Relaxed structures from a DFT study of the etch step (*N)2(*NH)SiCl + H2O(g) → (*N)2SiCl(OH)···*NH2 (H2O adding across the Si-N back bond (to *NH)) on β-Si3N4(0001) with 6.0 Cl and 6.0 NH per nm²

They can include metastable forms, forms that only their symmetry keeps from distorting, and reference structures, such as a clean host or a free molecule. Many lattices were held, and may come from another functional. Learned potentials proposed many of the starting structures, and made any amorphous part.

A slab (9 Cl, 29 H, 60 N, 1 O and 45 Si atoms), relaxed in r2SCAN+rVV10 with the first 60 atoms held:
144
Lattice="13.1581 0 0 -6.5791 11.3953 0 0 0 25" pbc="T T F"
H 10.907 0.976 6
H 6.859 1.361 6
H 1.971 1.461 6
H 4.328 4.775 6
H 0.28 5.159 6
H 8.55 5.26 6
H -2.251 8.573 6
H 6.859 8.958 6
H 1.971 9.058 6
H 4.546 1.866 6.36
H -0.657 2.727 6.36
H 9.269 3.005 6.359
H -2.033 5.664 6.36
H 5.922 6.525 6.36
H 2.689 6.803 6.359
H 4.546 9.463 6.36
H -0.657 10.323 6.36
H -3.89 10.602 6.359
N 8.772 0 7.197
Si 10.487 0.212 7.197
Si 7.731 1.379 7.197
Si 1.52 2.207 7.197
N -0.203 2.392 7.197
N 4.609 2.426 7.197
N 8.752 2.779 7.197
N 2.193 3.798 7.197
Si 3.908 4.011 7.197
Si 1.152 5.177 7.197
Si 8.099 6.006 7.197
N -1.97 6.225 7.197
N 6.376 6.191 7.197
N 2.173 6.577 7.197
N -4.386 7.597 7.197
Si -2.672 7.809 7.197
Si 7.731 8.975 7.197
Si 1.52 9.804 7.197
N -0.203 9.989 7.197
N 4.609 10.023 7.197
N -4.406 10.375 7.197
N 4.386 0 8.649
N 10.985 1.02 8.649
N 1.97 1.372 8.649
N 6.783 1.406 8.649
Si 5.059 1.591 8.649
Si -1.152 2.42 8.649
Si 9.251 3.586 8.649
N -2.193 3.799 8.649
N 4.406 4.818 8.649
N 0.203 5.205 8.649
N 8.549 5.171 8.649
Si -1.52 5.389 8.649
Si 5.427 6.218 8.649
Si 2.672 7.384 8.649
N 4.386 7.597 8.649
N -2.173 8.617 8.649
N 1.97 8.969 8.649
N 6.782 9.003 8.649
Si 5.059 9.188 8.649
Si -1.152 10.017 8.649
Si -3.908 11.183 8.649
N 8.771 0 10.105
Si 10.488 0.205 10.097
Si 7.736 1.383 10.098
Si 1.512 2.21 10.096
N -0.214 2.389 10.097
N 4.618 2.419 10.098
N 8.753 2.79 10.097
N 2.193 3.799 10.106
Si 3.909 4.005 10.098
Si 1.156 5.183 10.098
Si 8.092 6.007 10.098
N -1.96 6.217 10.098
N 6.365 6.186 10.098
N 2.175 6.589 10.098
N -4.386 7.597 10.105
Si -2.669 7.802 10.098
Si 7.736 8.98 10.097
Si 1.512 9.805 10.098
N -0.215 9.985 10.098
N 4.617 10.015 10.096
N -4.403 10.387 10.097
N 10.967 1.025 11.548
N 1.984 1.384 11.548
N 6.786 8.987 11.548
N 4.386 0 11.647
N 6.785 1.389 11.551
Si 5.07 1.588 11.557
Si -1.162 2.411 11.556
Si 9.247 3.597 11.557
N -2.194 3.798 11.647
N 4.388 4.825 11.551
N 0.207 5.187 11.552
N 8.562 5.183 11.551
Si -1.51 5.385 11.558
Si 5.419 6.212 11.557
Si 2.67 7.395 11.557
N 4.386 7.597 11.646
N -2.189 8.622 11.551
N 1.982 8.98 11.551
Si 5.069 9.185 11.556
Si -1.16 10.01 11.557
Si -3.909 11.193 11.555
N -0.144 2.388 12.922
N 4.578 2.479 12.922
N 8.719 2.727 12.923
N 6.436 6.191 12.923
N -2.001 6.277 12.923
N 2.145 6.524 12.922
N -0.142 9.989 12.923
N 4.579 10.077 12.92
N -4.438 10.325 12.92
Si 10.464 0.22 12.991
Si 7.736 1.356 12.992
Si 1.534 2.225 12.985
Si 3.886 4.018 12.993
Si 1.157 5.157 12.993
Si 8.115 6.022 12.993
Si -2.693 7.815 12.992
Si 7.735 8.954 12.99
Si 1.536 9.819 12.993
N 8.771 0 13.06
N 2.192 3.798 13.064
N -4.386 7.598 13.062
H 4.599 1.956 13.789
H -0.603 2.658 13.785
H 9.184 2.985 13.785
H -2.009 5.745 13.785
H 5.978 6.456 13.787
H 2.6 6.792 13.787
H 4.564 9.544 13.782
H -0.599 10.258 13.786
H -3.956 10.568 13.777
Cl 10.967 1.097 14.789
Cl 2.046 1.346 14.793
Cl 6.723 1.351 14.795
Cl 4.389 4.892 14.795
Cl 8.624 5.148 14.795
Cl 0.144 5.152 14.793
Cl -2.192 8.698 14.792
Cl 2.053 8.947 14.792
Cl 6.729 8.961 14.793
H 0.096 0.089 16.332
O 12.971 0.051 17.252
H 0.575 0.366 17.747

A slab (9 Cl, 29 H, 60 N, 1 O and 45 Si atoms), relaxed in r2SCAN+rVV10 with the first 60 atoms held:
144
Lattice="13.1581 0 0 -6.5791 11.3953 0 0 0 25" pbc="T T F"
H 10.907 0.976 6
H 6.859 1.361 6
H 1.971 1.461 6
H 4.328 4.775 6
H 0.28 5.159 6
H 8.55 5.26 6
H -2.251 8.573 6
H 6.859 8.958 6
H 1.971 9.058 6
H 4.546 1.866 6.36
H -0.657 2.727 6.36
H 9.269 3.005 6.359
H -2.033 5.664 6.36
H 5.922 6.525 6.36
H 2.689 6.803 6.359
H 4.546 9.463 6.36
H -0.657 10.323 6.36
H -3.89 10.602 6.359
N 8.772 0 7.197
Si 10.487 0.212 7.197
Si 7.731 1.379 7.197
Si 1.52 2.207 7.197
N -0.203 2.392 7.197
N 4.609 2.426 7.197
N 8.752 2.779 7.197
N 2.193 3.798 7.197
Si 3.908 4.011 7.197
Si 1.152 5.177 7.197
Si 8.099 6.006 7.197
N -1.97 6.225 7.197
N 6.376 6.191 7.197
N 2.173 6.577 7.197
N -4.386 7.597 7.197
Si -2.672 7.809 7.197
Si 7.731 8.975 7.197
Si 1.52 9.804 7.197
N -0.203 9.989 7.197
N 4.609 10.023 7.197
N -4.406 10.375 7.197
N 4.386 0 8.649
N 10.985 1.02 8.649
N 1.97 1.372 8.649
N 6.783 1.406 8.649
Si 5.059 1.591 8.649
Si -1.152 2.42 8.649
Si 9.251 3.586 8.649
N -2.193 3.799 8.649
N 4.406 4.818 8.649
N 0.203 5.205 8.649
N 8.549 5.171 8.649
Si -1.52 5.389 8.649
Si 5.427 6.218 8.649
Si 2.672 7.384 8.649
N 4.386 7.597 8.649
N -2.173 8.617 8.649
N 1.97 8.969 8.649
N 6.782 9.003 8.649
Si 5.059 9.188 8.649
Si -1.152 10.017 8.649
Si -3.908 11.183 8.649
N 8.772 0 10.104
Si 10.488 0.205 10.097
Si 7.735 1.383 10.098
Si 1.513 2.209 10.097
N -0.214 2.387 10.096
N 4.618 2.419 10.097
N 8.754 2.789 10.096
N 2.193 3.799 10.103
Si 3.909 4.004 10.097
Si 1.157 5.182 10.097
Si 8.092 6.008 10.097
N -1.962 6.217 10.096
N 6.365 6.188 10.097
N 2.176 6.588 10.097
N -4.386 7.597 10.105
Si -2.669 7.803 10.098
Si 7.737 8.981 10.096
Si 1.512 9.806 10.098
N -0.215 9.985 10.098
N 4.619 10.016 10.097
N -4.404 10.388 10.099
N 10.969 1.024 11.549
N 1.982 1.385 11.55
N 6.786 1.388 11.55
N 4.389 4.825 11.549
N 0.206 5.188 11.548
N 8.564 5.182 11.548
N 1.983 8.981 11.55
N 6.786 8.986 11.549
N 4.385 0 11.645
Si 5.07 1.587 11.557
Si -1.16 2.412 11.555
Si 9.249 3.596 11.555
N 10.965 3.796 11.641
Si -1.511 5.383 11.554
Si 5.419 6.211 11.556
Si 2.67 7.396 11.556
N 4.386 7.598 11.646
N -2.189 8.621 11.55
Si 5.07 9.184 11.556
Si -1.161 10.01 11.557
Si -3.91 11.195 11.56
N -0.143 2.393 12.919
N 4.58 2.48 12.921
N 8.721 2.726 12.92
N 6.439 6.189 12.919
N -2.002 6.272 12.919
N 2.141 6.526 12.92
N -0.143 9.99 12.922
N 4.583 10.077 12.922
N -4.438 10.325 12.927
Si 10.465 0.22 12.99
Si 7.735 1.356 12.992
Si 1.536 2.225 12.991
Si 3.885 4.018 12.99
Si 1.157 5.156 12.989
Si 8.118 6.02 12.99
Si -2.687 7.814 12.994
Si 7.743 8.951 12.983
Si 1.535 9.821 12.991
N 8.773 0 13.059
N 2.193 3.801 13.056
N -4.384 7.596 13.06
H 4.577 1.951 13.785
H -0.601 2.659 13.783
H 9.172 2.996 13.786
H -1.984 5.75 13.787
H 5.976 6.428 13.788
H 2.596 6.791 13.786
H 4.552 9.54 13.78
H -0.603 10.247 13.789
H -3.976 10.584 13.793
Cl 10.967 1.099 14.793
Cl 2.049 1.35 14.785
Cl 6.724 1.352 14.792
Cl 4.386 4.898 14.792
Cl 0.146 5.149 14.792
Cl 8.622 5.147 14.794
Cl -2.189 8.687 14.789
Cl 2.05 8.947 14.791
Cl 6.717 8.939 14.793
H -4.611 9.683 16.501
O -4.001 10.288 16.939
H -4.574 10.898 17.413

A slab (9 Cl, 29 H, 60 N, 1 O and 45 Si atoms), relaxed in r2SCAN+rVV10 with the first 60 atoms held:
144
Lattice="13.1581 0 0 -6.5791 11.3953 0 0 0 25" pbc="T T F"
H 10.907 0.976 6
H 6.859 1.361 6
H 1.971 1.461 6
H 4.328 4.775 6
H 0.28 5.159 6
H 8.55 5.26 6
H -2.251 8.573 6
H 6.859 8.958 6
H 1.971 9.058 6
H 4.546 1.866 6.36
H -0.657 2.727 6.36
H 9.269 3.005 6.359
H -2.033 5.664 6.36
H 5.922 6.525 6.36
H 2.689 6.803 6.359
H 4.546 9.463 6.36
H -0.657 10.323 6.36
H -3.89 10.602 6.359
N 8.772 0 7.197
Si 10.487 0.212 7.197
Si 7.731 1.379 7.197
Si 1.52 2.207 7.197
N -0.203 2.392 7.197
N 4.609 2.426 7.197
N 8.752 2.779 7.197
N 2.193 3.798 7.197
Si 3.908 4.011 7.197
Si 1.152 5.177 7.197
Si 8.099 6.006 7.197
N -1.97 6.225 7.197
N 6.376 6.191 7.197
N 2.173 6.577 7.197
N -4.386 7.597 7.197
Si -2.672 7.809 7.197
Si 7.731 8.975 7.197
Si 1.52 9.804 7.197
N -0.203 9.989 7.197
N 4.609 10.023 7.197
N -4.406 10.375 7.197
N 4.386 0 8.649
N 10.985 1.02 8.649
N 1.97 1.372 8.649
N 6.783 1.406 8.649
Si 5.059 1.591 8.649
Si -1.152 2.42 8.649
Si 9.251 3.586 8.649
N -2.193 3.799 8.649
N 4.406 4.818 8.649
N 0.203 5.205 8.649
N 8.549 5.171 8.649
Si -1.52 5.389 8.649
Si 5.427 6.218 8.649
Si 2.672 7.384 8.649
N 4.386 7.597 8.649
N -2.173 8.617 8.649
N 1.97 8.969 8.649
N 6.782 9.003 8.649
Si 5.059 9.188 8.649
Si -1.152 10.017 8.649
Si -3.908 11.183 8.649
N 8.772 0 10.105
Si 10.488 0.205 10.097
Si 7.736 1.384 10.098
Si 1.513 2.21 10.097
N -0.214 2.388 10.097
N 4.618 2.419 10.097
N 8.754 2.79 10.097
N 2.193 3.799 10.104
Si 3.909 4.004 10.098
Si 1.157 5.183 10.098
Si 8.093 6.007 10.098
N -1.962 6.217 10.097
N 6.365 6.187 10.097
N 2.176 6.588 10.097
N -4.385 7.597 10.105
Si -2.669 7.802 10.098
Si 7.737 8.98 10.096
Si 1.512 9.806 10.098
N -0.215 9.986 10.098
N 4.618 10.015 10.096
N -4.403 10.387 10.097
N 10.97 1.024 11.549
N 1.984 1.385 11.548
N 4.39 4.824 11.55
N 0.206 5.189 11.55
N 6.785 8.986 11.548
N 4.385 0.001 11.647
N 6.786 1.389 11.551
Si 5.07 1.588 11.557
Si -1.159 2.412 11.557
Si 9.249 3.596 11.556
N -2.193 3.797 11.645
N 8.563 5.182 11.55
Si -1.51 5.385 11.556
Si 5.419 6.211 11.556
Si 2.67 7.395 11.556
N 4.386 7.596 11.645
N -2.19 8.622 11.551
N 1.982 8.98 11.55
Si 5.069 9.183 11.554
Si -1.161 10.01 11.557
Si -3.91 11.195 11.556
N -0.141 2.39 12.922
N 4.58 2.481 12.922
N 8.723 2.725 12.922
N 6.437 6.19 12.921
N -2.003 6.276 12.921
N 2.144 6.524 12.921
N -0.143 9.99 12.922
N 4.578 10.074 12.919
N -4.44 10.325 12.922
Si 10.464 0.218 12.99
Si 7.736 1.357 12.993
Si 1.538 2.223 12.992
Si 3.885 4.018 12.991
Si 1.157 5.155 12.991
Si 8.116 6.02 12.992
Si -2.692 7.815 12.993
Si 7.738 8.952 12.985
Si 1.535 9.82 12.99
N 8.772 -0.001 13.061
N 2.193 3.799 13.058
N -4.386 7.597 13.063
H 4.571 1.949 13.784
H -0.596 2.66 13.787
H 9.184 2.988 13.785
H -2 5.747 13.786
H 5.974 6.433 13.789
H 2.604 6.786 13.784
H 4.541 9.532 13.775
H -0.6 10.261 13.785
H -3.975 10.584 13.785
Cl 10.975 1.088 14.793
Cl 2.052 1.352 14.79
Cl 6.725 1.353 14.794
Cl 4.386 4.898 14.794
Cl 8.622 5.147 14.795
Cl 0.145 5.151 14.791
Cl -2.191 8.696 14.792
Cl 2.05 8.944 14.791
Cl 6.722 8.947 14.793
H -6.45 11.253 16.293
O 0.209 0.166 17.202
H 6.26 10.939 17.711

A slab (9 Cl, 29 H, 60 N, 1 O and 45 Si atoms), relaxed in r2SCAN+rVV10 with the first 60 atoms held:
144
Lattice="13.1581 0 0 -6.5791 11.3953 0 0 0 25" pbc="T T F"
H 10.907 0.976 6
H 6.859 1.361 6
H 1.971 1.461 6
H 4.328 4.775 6
H 0.28 5.159 6
H 8.55 5.26 6
H -2.251 8.573 6
H 6.859 8.958 6
H 1.971 9.058 6
H 4.546 1.866 6.36
H -0.657 2.727 6.36
H 9.269 3.005 6.359
H -2.033 5.664 6.36
H 5.922 6.525 6.36
H 2.689 6.803 6.359
H 4.546 9.463 6.36
H -0.657 10.323 6.36
H -3.89 10.602 6.359
N 8.772 0 7.197
Si 10.487 0.212 7.197
Si 7.731 1.379 7.197
Si 1.52 2.207 7.197
N -0.203 2.392 7.197
N 4.609 2.426 7.197
N 8.752 2.779 7.197
N 2.193 3.798 7.197
Si 3.908 4.011 7.197
Si 1.152 5.177 7.197
Si 8.099 6.006 7.197
N -1.97 6.225 7.197
N 6.376 6.191 7.197
N 2.173 6.577 7.197
N -4.386 7.597 7.197
Si -2.672 7.809 7.197
Si 7.731 8.975 7.197
Si 1.52 9.804 7.197
N -0.203 9.989 7.197
N 4.609 10.023 7.197
N -4.406 10.375 7.197
N 4.386 0 8.649
N 10.985 1.02 8.649
N 1.97 1.372 8.649
N 6.783 1.406 8.649
Si 5.059 1.591 8.649
Si -1.152 2.42 8.649
Si 9.251 3.586 8.649
N -2.193 3.799 8.649
N 4.406 4.818 8.649
N 0.203 5.205 8.649
N 8.549 5.171 8.649
Si -1.52 5.389 8.649
Si 5.427 6.218 8.649
Si 2.672 7.384 8.649
N 4.386 7.597 8.649
N -2.173 8.617 8.649
N 1.97 8.969 8.649
N 6.782 9.003 8.649
Si 5.059 9.188 8.649
Si -1.152 10.017 8.649
Si -3.908 11.183 8.649
N 8.772 0 10.104
Si 10.488 0.205 10.097
Si 7.736 1.383 10.098
Si 1.513 2.21 10.097
N -0.214 2.387 10.097
N 4.618 2.419 10.097
N 8.755 2.789 10.097
N 2.193 3.799 10.104
Si 3.909 4.004 10.098
Si 1.157 5.183 10.098
Si 8.092 6.008 10.098
N -1.961 6.217 10.097
N 6.365 6.187 10.097
N 2.176 6.588 10.097
N -4.386 7.597 10.104
Si -2.669 7.802 10.098
Si 7.737 8.98 10.097
Si 1.512 9.806 10.098
N -0.215 9.985 10.097
N 4.618 10.016 10.096
N -4.404 10.387 10.097
N 10.969 1.025 11.549
N 1.983 1.384 11.549
N 6.786 1.388 11.55
N 4.389 4.825 11.549
N 0.206 5.188 11.549
N 8.563 5.182 11.549
N -2.19 8.623 11.55
N 1.983 8.98 11.55
N 6.785 8.986 11.548
N 4.385 0 11.645
Si 5.069 1.587 11.557
Si -1.159 2.412 11.557
Si 9.249 3.597 11.556
N -2.192 3.798 11.645
Si -1.51 5.386 11.556
Si 5.419 6.211 11.556
Si 2.67 7.395 11.556
N 4.386 7.597 11.645
Si 5.07 9.184 11.554
Si -1.161 10.01 11.556
Si -3.91 11.194 11.557
N -0.142 2.388 12.923
N 4.58 2.48 12.921
N 8.722 2.725 12.921
N 6.437 6.189 12.92
N -2.001 6.277 12.921
N 2.143 6.524 12.921
N -0.143 9.99 12.921
N 4.58 10.075 12.919
N -4.441 10.325 12.922
Si 10.464 0.218 12.988
Si 7.736 1.357 12.992
Si 1.538 2.224 12.989
Si 3.886 4.018 12.99
Si 1.157 5.156 12.991
Si 8.116 6.021 12.991
Si -2.693 7.816 12.992
Si 7.736 8.953 12.988
Si 1.535 9.82 12.99
N 8.772 0 13.06
N 2.193 3.799 13.057
N -4.387 7.597 13.06
H 4.589 1.955 13.787
H -0.595 2.674 13.783
H 9.169 2.999 13.788
H -1.993 5.751 13.787
H 5.977 6.443 13.787
H 2.601 6.788 13.785
H 4.559 9.538 13.778
H -0.601 10.251 13.787
H -3.974 10.581 13.784
Cl 10.97 1.091 14.794
Cl 2.056 1.354 14.792
Cl 6.725 1.354 14.793
Cl 4.387 4.896 14.792
Cl 0.145 5.147 14.79
Cl 8.624 5.148 14.793
Cl -2.194 8.696 14.791
Cl 2.048 8.946 14.791
Cl 6.722 8.949 14.792
H 0.143 0.229 16.315
O 0.151 0.193 17.277
H 6.02 10.977 17.495

A slab (9 Cl, 29 H, 60 N, 1 O and 45 Si atoms), relaxed in r2SCAN+rVV10 with the first 60 atoms held:
144
Lattice="13.1581 0 0 -6.5791 11.3953 0 0 0 25" pbc="T T F"
H 10.907 0.976 6
H 6.859 1.361 6
H 1.971 1.461 6
H 4.328 4.775 6
H 0.28 5.159 6
H 8.55 5.26 6
H -2.251 8.573 6
H 6.859 8.958 6
H 1.971 9.058 6
H 4.546 1.866 6.36
H -0.657 2.727 6.36
H 9.269 3.005 6.359
H -2.033 5.664 6.36
H 5.922 6.525 6.36
H 2.689 6.803 6.359
H 4.546 9.463 6.36
H -0.657 10.323 6.36
H -3.89 10.602 6.359
N 8.772 0 7.197
Si 10.487 0.212 7.197
Si 7.731 1.379 7.197
Si 1.52 2.207 7.197
N -0.203 2.392 7.197
N 4.609 2.426 7.197
N 8.752 2.779 7.197
N 2.193 3.798 7.197
Si 3.908 4.011 7.197
Si 1.152 5.177 7.197
Si 8.099 6.006 7.197
N -1.97 6.225 7.197
N 6.376 6.191 7.197
N 2.173 6.577 7.197
N -4.386 7.597 7.197
Si -2.672 7.809 7.197
Si 7.731 8.975 7.197
Si 1.52 9.804 7.197
N -0.203 9.989 7.197
N 4.609 10.023 7.197
N -4.406 10.375 7.197
N 4.386 0 8.649
N 10.985 1.02 8.649
N 1.97 1.372 8.649
N 6.783 1.406 8.649
Si 5.059 1.591 8.649
Si -1.152 2.42 8.649
Si 9.251 3.586 8.649
N -2.193 3.799 8.649
N 4.406 4.818 8.649
N 0.203 5.205 8.649
N 8.549 5.171 8.649
Si -1.52 5.389 8.649
Si 5.427 6.218 8.649
Si 2.672 7.384 8.649
N 4.386 7.597 8.649
N -2.173 8.617 8.649
N 1.97 8.969 8.649
N 6.782 9.003 8.649
Si 5.059 9.188 8.649
Si -1.152 10.017 8.649
Si -3.908 11.183 8.649
Si 10.503 0.199 10.1
Si 7.74 1.372 10.091
Si 1.524 2.189 10.142
N -0.217 2.399 10.105
N 4.619 2.426 10.085
N 8.756 2.78 10.089
N 2.188 3.785 10.105
Si 3.902 4.004 10.096
Si 1.156 5.168 10.097
Si 8.079 6.009 10.097
N -1.96 6.23 10.084
N 6.352 6.18 10.105
N 2.17 6.582 10.092
N 8.767 7.594 10.104
Si -2.674 7.81 10.095
Si 7.739 8.984 10.098
Si 1.515 9.8 10.1
N -0.208 9.986 10.094
N 4.633 10.015 10.106
N -4.391 10.377 10.093
N 2.21 11.39 10.11
N 6.794 1.375 11.533
Si 5.081 1.599 11.538
Si -1.224 2.467 11.497
Si 9.212 3.603 11.544
N 8.531 5.176 11.547
Si -1.518 5.417 11.54
Si 2.677 7.384 11.548
N -2.178 8.615 11.541
Si -1.165 10.014 11.549
N 4.399 0.015 11.61
N 11.005 1.024 11.574
N 1.928 1.341 11.604
N 10.924 3.837 11.596
N 4.34 4.823 11.555
N 0.196 5.161 11.553
Si 5.399 6.187 11.569
N 4.39 7.598 11.647
N 1.978 8.966 11.551
N 6.802 8.999 11.563
Si 5.085 9.177 11.565
Si -3.892 11.179 11.561
N 4.646 2.509 12.892
N 8.731 2.704 12.904
N 6.42 6.171 12.931
N -2.002 6.284 12.911
N 2.172 6.485 12.902
N -0.161 9.98 12.923
N 4.606 10.095 12.929
N -4.275 10.212 12.91
Si 10.424 0.207 12.995
Si 7.72 1.349 12.985
N -0.301 2.636 13.017
Si 3.808 3.967 12.983
Si 1.194 5.118 12.977
Si 8.096 6.002 12.997
Si -2.696 7.828 12.995
Si 7.778 8.934 12.998
Si 1.513 9.797 12.99
N 2.169 11.375 13.038
N 2.11 3.684 13.063
N 8.775 7.559 13.058
H 0.104 0.154 13.178
Si 1.477 1.981 13.215
H -0.483 3.575 13.37
H 4.554 1.95 13.735
H -0.771 2.053 13.723
O 0.651 0.613 13.829
H 9.127 3.019 13.782
H -2.008 5.76 13.777
H 5.947 6.375 13.804
H 2.645 6.731 13.764
H 4.613 9.566 13.794
H -0.625 10.234 13.788
H -4.081 10.673 13.797
Cl 10.861 1.089 14.821
Cl 6.733 1.351 14.787
Cl 4.308 4.909 14.767
Cl 8.618 5.114 14.79
Cl 0.165 5.224 14.789
Cl -2.167 8.636 14.815
Cl 2.046 8.921 14.777
Cl 6.756 8.955 14.787
Cl 2.694 1.642 15.002

A slab (9 Cl, 29 H, 60 N, 1 O and 45 Si atoms), relaxed in r2SCAN+rVV10 with the first 60 atoms held:
144
Lattice="13.1581 0 0 -6.5791 11.3953 0 0 0 25" pbc="T T F"
H 10.907 0.976 6
H 6.859 1.361 6
H 1.971 1.461 6
H 4.328 4.775 6
H 0.28 5.159 6
H 8.55 5.26 6
H -2.251 8.573 6
H 6.859 8.958 6
H 1.971 9.058 6
H 4.546 1.866 6.36
H -0.657 2.727 6.36
H 9.268 3.005 6.359
H -2.033 5.664 6.36
H 5.922 6.525 6.36
H 2.69 6.803 6.359
H 4.546 9.463 6.36
H -0.657 10.323 6.36
H -3.89 10.602 6.359
N 8.772 0 7.197
Si 10.487 0.212 7.197
Si 7.731 1.378 7.197
Si 1.52 2.207 7.197
N -0.203 2.392 7.197
N 4.609 2.426 7.197
N 8.752 2.779 7.197
N 2.193 3.798 7.197
Si 3.908 4.011 7.197
Si 1.152 5.177 7.197
Si 8.099 6.006 7.197
N -1.97 6.225 7.197
N 6.376 6.19 7.197
N 2.173 6.577 7.197
N -4.386 7.597 7.197
Si -2.672 7.809 7.197
Si 7.731 8.975 7.197
Si 1.52 9.804 7.197
N -0.203 9.989 7.197
N 4.609 10.023 7.197
N -4.406 10.375 7.197
N 4.386 0 8.649
N 10.985 1.02 8.649
N 1.97 1.372 8.649
N 6.782 1.406 8.649
Si 5.059 1.591 8.649
Si -1.152 2.42 8.649
Si 9.251 3.586 8.649
N -2.193 3.798 8.649
N 4.406 4.818 8.649
N 0.203 5.205 8.649
N 8.549 5.171 8.649
Si -1.52 5.39 8.649
Si 5.427 6.218 8.649
Si 2.672 7.384 8.649
N 4.386 7.597 8.649
N -2.173 8.617 8.649
N 1.97 8.969 8.649
N 6.782 9.003 8.649
Si 5.059 9.188 8.649
Si -1.152 10.017 8.649
Si -3.908 11.183 8.649
N 8.771 0.003 10.112
Si 10.486 0.193 10.093
Si 7.728 1.389 10.108
Si 1.525 2.207 10.097
N -0.209 2.394 10.092
N 4.617 2.417 10.099
N 8.763 2.786 10.093
N 2.199 3.797 10.101
Si 3.919 4 10.102
Si 1.165 5.179 10.094
Si 8.088 6.013 10.097
N -1.956 6.223 10.088
N 6.36 6.187 10.099
N 2.172 6.592 10.104
N -4.386 7.599 10.103
Si -2.67 7.81 10.105
Si 7.736 8.985 10.104
Si 1.502 9.807 10.103
N -0.219 9.989 10.1
N 4.618 10.01 10.1
N -4.407 10.388 10.096
N 1.944 1.37 11.547
Si -1.208 2.417 11.487
Si 9.249 3.612 11.539
N 8.557 5.186 11.546
Si -1.504 5.391 11.533
N 4.378 0.002 11.599
N 10.996 1.002 11.557
N 6.785 1.425 11.567
Si 5.061 1.583 11.569
N -2.184 3.805 11.605
N 4.396 4.806 11.564
N 0.212 5.155 11.554
Si 5.416 6.204 11.564
Si 2.667 7.415 11.559
N 4.385 7.597 11.642
N -2.176 8.607 11.561
N 1.952 8.986 11.566
N 6.798 9.003 11.565
Si 5.082 9.18 11.562
Si -1.174 10.014 11.564
Si -3.911 11.185 11.566
N 4.505 2.421 12.944
N 8.804 2.714 12.892
N -2.027 6.234 12.891
N 6.438 6.191 12.922
N 2.145 6.548 12.929
N -0.188 10.036 12.948
N 4.566 10.069 12.919
N -4.393 10.327 12.948
Si 10.423 0.195 12.988
Si 7.747 1.4 13.012
Si 1.627 2.198 13.023
N -0.193 2.389 12.97
N 2.178 3.805 13.047
Si 3.889 3.991 13.007
Si 1.177 5.182 12.986
Si 8.118 6.033 12.993
Si -2.675 7.793 13.014
Si 7.765 8.974 13.012
Si 1.484 9.831 13.01
N 8.744 0.004 13.053
N -4.377 7.601 13.06
H -0.469 1.576 13.542
H -0.463 3.165 13.589
H 4.466 1.833 13.798
H 9.154 3.063 13.776
H -2.004 5.72 13.762
H 5.984 6.462 13.787
H 2.601 6.816 13.794
H 4.576 9.542 13.785
H -0.667 10.376 13.786
H -3.865 10.592 13.797
O 1.652 1.42 14.401
H 2.488 1.03 14.839
Cl 10.981 1.051 14.793
Cl 6.876 1.566 14.829
Cl 4.377 4.889 14.791
Cl 0.119 5.12 14.765
Cl 8.62 5.137 14.784
Cl -2.088 8.47 14.832
Cl 2.02 8.959 14.801
Cl 6.719 8.953 14.79
Cl 4.035 0.237 15.306
